transition-state theory on r2SCAN+rVV10 predicts that the reaction In-O + NH3 → In-NH2 + H-O of one molecule with one In-O bond in amorphous InGaZnO4 (at one 2.12 Å bond picked for a low transition state, with the attacked In bonded to 6 O, and the leaving O to 1 Zn and 2 In at angles of 116° and 138° to the bond) (remark: not checked against measurements; a learned potential made the glass; other bonds change too; the search is unsure in glasses with a metal; includes the molecule's move from another atom, where it may react more easily; no tunnelling or back reaction) has a log10 of the rate constant in s⁻¹ (once the molecule is beside the bond, 400 °C) of 10.6 and a log10 of the rate constant in s⁻¹ (once the molecule is beside the bond, 900 °C) of 11.7.
r2SCAN+rVV10 + harmonic transition-state theory on rescaled rev-vdW-DF2 geometries and vibrations gives Si penetration into Rh(110) (1.6 Si·nm⁻², most stable surface site → most stable 2.15–4.3 Å subsurface site) (remark: not checked against measurements; a whole plane shifted sideways, so it may depend on the slab's size; the saddle leads to a state with a displaced host atom) a log10 of the rate constant in s⁻¹ (200 °C) of -32.2, a log10 of the rate constant in s⁻¹ (300 °C) of -24.4 and a log10 of the rate constant in s⁻¹ (400 °C) of -19.0.
RPBE + harmonic transition-state theory on rescaled rev-vdW-DF2 geometries and vibrations predicts that inward transport of atomic fluorine at the NiAl (100) facet terminated by aluminum (10.6 F/nm² (7/cell), weakest-bound adatom, surface → subsurface (≤ 2.15 Å deep), most stable site of each, rest on the surface) (remark: not checked against measurements; metastable, as a structure with a displaced host atom lies lower; a lower minimum on the outer side makes the barrier from there higher; rough, as the saddle is mainly a motion of other atoms; the saddle leads to a state with a displaced host atom) has a log10 of the rate constant in s⁻¹ (200 °C) of -10.4, a log10 of the rate constant in s⁻¹ (300 °C) of -6.5 and a log10 of the rate constant in s⁻¹ (400 °C) of -3.8.
rev-vdW-DF2 + harmonic transition-state theory gives N migration toward the Co/Si-terminated (100) face of CoSi from just beneath it (N areal density 1.3 nm⁻², from the energetically preferred site 2.15–4.3 Å below the surface to that in the top 2.15 Å) (remark: not checked against measurements; a lower route may have been missed) a log10 of the rate constant in s⁻¹ (200 °C) of 3.0, a log10 of the rate constant in s⁻¹ (300 °C) of 4.8 and a log10 of the rate constant in s⁻¹ (400 °C) of 6.1.
BEEF-vdW + harmonic transition-state theory on rescaled rev-vdW-DF2 geometries and vibrations gives O penetration into Ir(100) (O at 1.7 at./nm², from its strongest binding site on the surface to its strongest within 2.15 Å below it) (remark: the same calculation in rev-vdW-DF2 missed its lab check; the real surface reconstructs, unlike this one) a log10 of the rate constant in s⁻¹ (200 °C) of -22.3, a log10 of the rate constant in s⁻¹ (300 °C) of -16.2 and a log10 of the rate constant in s⁻¹ (400 °C) of -11.9.
transition-state theory on r2SCAN+rVV10 predicts that the reaction Si-H + CH3OH → Si-OCH3 + H2 of one molecule with one Si-H bond in a-Si:H (10% H, H₁₂Si₁₀₈ cell) (one bond, 1.5 Å, low-TS site, attacked Si: H 1.50 Å, Si 2.32 Å, Si 2.36 Å, Si 2.37 Å, leaving H: 1 Si) (remark: not checked against measurements; a learned potential made the glass; other bonds change too; may be several orders of magnitude too high; includes the molecule's move from another atom, where it may react more easily; no tunnelling or back reaction) has a log10 of the rate constant in s⁻¹ (once the molecule is beside the bond, 25 °C) of -10.8.
BEEF-vdW + harmonic transition-state theory on rescaled rev-vdW-DF2 geometries and vibrations gives outward diffusion of H at the Al/Ru-terminated RuAl(110) surface (1.3 H atoms/nm², from its most stable site up to 2.15 Å deep to that on the surface, no tunneling) (remark: not checked against measurements; almost no barrier, so only a formal rate) a log10 of the rate constant in s⁻¹ (200 °C) of 13.0, a log10 of the rate constant in s⁻¹ (300 °C) of 13.1 and a log10 of the rate constant in s⁻¹ (400 °C) of 13.1.
transition-state theory on r2SCAN+rVV10 predicts that the reaction Zn-O + H2O → Zn-OH + H-O of one molecule with one Zn-O bond in a-ZnSnO₃ (at one 2 Å bond chosen for a low-energy saddle point, where the Zn under attack has 4 O neighbours and the leaving O has 2 Zn and 1 Sn, its other bonds lying at 97° and 125° to this one) (remark: not checked against measurements; a learned potential made the glass; other bonds change too; may be several orders of magnitude too high; the search is unsure in glasses with a metal; includes the molecule's move from another atom, where it may react more easily; no tunnelling or back reaction) has a log10 of the rate constant in s⁻¹ (once the molecule is beside the bond, 25 °C) of 5.2.
BEEF-vdW + harmonic transition-state theory on rescaled rev-vdW-DF2 geometries and vibrations gives F diffusion away from the bulk at the Si-terminated ZrSi₂(021) surface (with c < a < b, 1.6 fluorine atoms per square nanometre, from its most favourable site no deeper than 2.58 Å to its most favourable site on the surface) (remark: not checked against measurements) a log10 of the rate constant in s⁻¹ (200 °C) of 9.4, a log10 of the rate constant in s⁻¹ (300 °C) of 10.0 and a log10 of the rate constant in s⁻¹ (400 °C) of 10.4.
transition-state theory on r2SCAN+rVV10 gives the reaction Mg-O + NH3 → Mg-NH2 + H-O of one molecule with one Mg-O bond in a-CaMgSi₂O₆ (one typical bond of length 1.96 Å, attacked Mg linked to 4 O, leaving O linked to 1 Si, 1 Mg and 1 Ca making 104° and 127° with the bond) (remark: not checked against measurements; a learned potential made the glass; other bonds change too; may be several orders of magnitude too high; the search is unsure in glasses with a metal; includes the molecule's move from another atom, where it may react more easily; the attacked bond doesn't fully break; no tunnelling or back reaction) a log10 of the rate constant in s⁻¹ (once the molecule is beside the bond, 25 °C) of -14.6.
rev-vdW-DF2 + harmonic transition-state theory gives Cl penetration into Ti(0001) (Cl at 1.9 at./nm², from its strongest binding site on the surface to its strongest within 2.15 Å below it) (remark: not checked against measurements; magnetic, but relaxed without spin) a log10 of the rate constant in s⁻¹ (200 °C) of -22.0, a log10 of the rate constant in s⁻¹ (300 °C) of -16.1 and a log10 of the rate constant in s⁻¹ (400 °C) of -11.9.
r2SCAN+rVV10 + harmonic transition-state theory on rescaled rev-vdW-DF2 geometries and vibrations gives out-diffusion of chlorine at the Al-terminated (001) surface of θ-CuAl₂ (Cl areal density 1.4 nm⁻², from the energetically preferred site 2.15–5 Å below the surface to that in the top 2.15 Å) (remark: not checked against measurements; metastable, as a structure with a displaced host atom lies lower) a log10 of the rate constant in s⁻¹ (200 °C) of 5.6, a log10 of the rate constant in s⁻¹ (300 °C) of 6.9 and a log10 of the rate constant in s⁻¹ (400 °C) of 7.7.
BEEF-vdW + harmonic transition-state theory on rescaled rev-vdW-DF2 geometries and vibrations gives F migration toward the Co/Si-terminated (110) face of CoSi₂ from just beneath it (F coverage 9.9 nm⁻² (8 per cell), least strongly bound atom, lowest-energy site at depth 2.15–4.3 Å → lowest-energy subsurface site at depth ≤ 2.15 Å, others stay on the surface) (remark: not checked against measurements; the shallow and deep sites lie at nearly one depth; the layer reconstructs the surface, and other reconstructions may be lower; a host atom moved far off its site) a log10 of the rate constant in s⁻¹ (200 °C) of 6.3, a log10 of the rate constant in s⁻¹ (300 °C) of 7.4 and a log10 of the rate constant in s⁻¹ (400 °C) of 8.2.
RPBE + harmonic transition-state theory on rescaled rev-vdW-DF2 geometries and vibrations gives outward F diffusion at the Si-terminated (112) surface of tetragonal MoSi₂ (F_sub → F_ads between lowest-energy sites, starting depth ≤ 2.15 Å, weakest-bound of 4 adatoms per cell (4.8 nm⁻²), the rest coadsorbed) (remark: not checked against measurements; a host atom moved far off its site; the highest saddle may be that of a move along the surface; the saddle leads to a state with a displaced host atom) a log10 of the rate constant in s⁻¹ (200 °C) of 3.7, a log10 of the rate constant in s⁻¹ (300 °C) of 5.4 and a log10 of the rate constant in s⁻¹ (400 °C) of 6.6.
BEEF-vdW + harmonic transition-state theory on rescaled rev-vdW-DF2 geometries and vibrations gives B penetration into Mo(111) (1.9 B/nm², most stable site at depth ≤ 2.15 Å → most stable site at 2.15–4.3 Å depth) (remark: not checked against measurements; a host atom moved far off its site) a log10 of the rate constant in s⁻¹ (200 °C) of -9.1, a log10 of the rate constant in s⁻¹ (300 °C) of -5.3 and a log10 of the rate constant in s⁻¹ (400 °C) of -2.7.
transition-state theory on r2SCAN+rVV10 predicts that the reaction As-Se + HCl → As-Cl + H-Se of one molecule with one As-Se bond in a-As₂Se₃ (at one 2.4 Å bond picked as typical, with the attacked As bonded to 3 Se, and the leaving Se to 1 Se and 1 As at an angle of 97° to the bond) (remark: not checked against measurements; a learned potential made the glass; other bonds change too; may be several orders of magnitude too high; the highest of 2 saddles; no tunnelling or back reaction) has a log10 of the rate constant in s⁻¹ (once the molecule is beside the bond, 25 °C) of -9.2.
rev-vdW-DF2 + harmonic transition-state theory predicts that nitrogen diffusion from below toward the Cu(110) surface (1.8 nitrogen atoms per square nanometer, reaching the best surface site from the best buried site no deeper than 2.15 Å) (remark: this method missed its lab check; a host atom moved far off its site) has a log10 of the rate constant in s⁻¹ (200 °C) of 12.6, a log10 of the rate constant in s⁻¹ (300 °C) of 12.6 and a log10 of the rate constant in s⁻¹ (400 °C) of 12.7.
rev-vdW-DF2 + harmonic transition-state theory gives N penetration into W(100) (1.2 N/nm², most stable site at depth ≤ 2.15 Å → most stable site at 2.15–4.3 Å depth) (remark: this method missed its lab check) a log10 of the rate constant in s⁻¹ (200 °C) of -1.9, a log10 of the rate constant in s⁻¹ (300 °C) of 0.7 and a log10 of the rate constant in s⁻¹ (400 °C) of 2.5.
RPBE + harmonic transition-state theory on rescaled rev-vdW-DF2 geometries and vibrations predicts that phosphorus ingress at the Si/Ti-terminated (210) face of TiSi (axes b < c < a, 1.0 P atoms/nm², from its most stable site on the surface to that up to 2.15 Å deep) (remark: not checked against measurements; a lower route may have been missed; the saddle leads to a state with a displaced host atom) has a log10 of the rate constant in s⁻¹ (200 °C) of -18.5, a log10 of the rate constant in s⁻¹ (300 °C) of -13.1 and a log10 of the rate constant in s⁻¹ (400 °C) of -9.3.
RPBE + harmonic transition-state theory on rescaled rev-vdW-DF2 geometries and vibrations gives fluorine ingress at the Al/Rh-terminated (110) face of RhAl (the most weakly bound atom of an adsorbed layer of 10.6 F atoms/nm² (8 per cell), with the others left on the surface, from its most stable site on the surface to that 2.15 to 4.3 Å deep) (remark: not checked against measurements; the layer reconstructs the surface, and other reconstructions may be lower; metastable, as a structure with another adatom moved lies lower) a log10 of the rate constant in s⁻¹ (200 °C) of -32.9, a log10 of the rate constant in s⁻¹ (300 °C) of -25.1 and a log10 of the rate constant in s⁻¹ (400 °C) of -19.5.
r2SCAN+rVV10 + harmonic transition-state theory on rescaled rev-vdW-DF2 geometries and vibrations predicts that hydrogen diffusion from below toward the Ru(101̄0) surface (the least strongly bound of 14.4 H/nm² adsorbed atoms (10 per cell), the others staying on the surface, from its preferred site 2.15 to 4.3 Å below the surface up to its preferred site in the top 2.15 Å, without quantum tunnelling) (remark: not checked against measurements) has a log10 of the rate constant in s⁻¹ (200 °C) of 3.7, a log10 of the rate constant in s⁻¹ (300 °C) of 5.3 and a log10 of the rate constant in s⁻¹ (400 °C) of 6.5.
r2SCAN+rVV10 + harmonic transition-state theory on rescaled rev-vdW-DF2 geometries and vibrations gives O in-diffusion at the Ni-terminated δ-Ni₂Si(100) surface (a, b, c labelled so that b < a < c, most weakly bound adatom of the O layer at 9.6 atoms per square nanometre (5 per cell), all other adatoms left adsorbed, from the lowest-energy site on the surface to the lowest-energy site no deeper than 2.15 Å) (remark: not checked against measurements; metastable, as a structure with another adatom moved lies lower; magnetic, but relaxed without spin; the highest saddle may be that of a move along the surface; the saddle leads to a state with another adatom moved) a log10 of the rate constant in s⁻¹ (200 °C) of 7.0, a log10 of the rate constant in s⁻¹ (300 °C) of 8.1 and a log10 of the rate constant in s⁻¹ (400 °C) of 8.8.
r2SCAN+rVV10 + harmonic transition-state theory on rescaled rev-vdW-DF2 geometries and vibrations gives F migration toward the surface in the N-terminated ε-phase TaN(101̄1) slab (F areal density 1.2 nm⁻², from the energetically preferred site 2.15–4.3 Å below the surface to that in the top 2.15 Å) (remark: not checked against measurements; the saddle leads to a state with a displaced host atom) a log10 of the rate constant in s⁻¹ (200 °C) of -16.4, a log10 of the rate constant in s⁻¹ (300 °C) of -11.3 and a log10 of the rate constant in s⁻¹ (400 °C) of -7.6.